r2SCAN predicts that Sr2BaSi6N2O12 (space group P-3) has an effective mass of electrons of 0.50 m₀. MS2 predicts that ordered BiSeI0.75Br0.25 (space group Pm) has an effective mass of electrons of 0.33 m₀. WC gives rock-salt zirconium monocarbide (space group Fm-3m) a DOS within ~0.4 eV of E_F of 0.159 states/eV per atom. r2SCAN gives Pb3SnCGe3 (space group Amm2) an atomic volume of 27.5 A^3/atom. PBEsol predicts that Sb on the Ge site (2-fold site) in ordered Sn0.5Si1.5GeC (space group Pmm2) (under +3% of biaxial strain in the (001) plane (on the ordered crystal's own axes), 1 in 8) has an a of 3.222 Å, a cell parameter along the b axis of 8.071 Å, a c lattice constant of 5.368 Å, a ⟨d_NN⟩ (dopant site, 2-fold coordination) of 2.614 Å and a lattice volume change on a per-atom basis of 1.490 %. PBEsol predicts that the (10-10) surface of Zn2SSe (space group P63mc) (13.4 Å film) has a calculated bandgap energy of 1.53 eV. PBE predicts that a (0001) slab of C40 tantalum disilicide (11.0 Å film) has a surface energy γ of 2.36 J/m². SevenNet-l3i5 (machine-learned potential) predicts that ordered In1.5Al0.5O3 (space group R3) has a compression modulus of 164 GPa.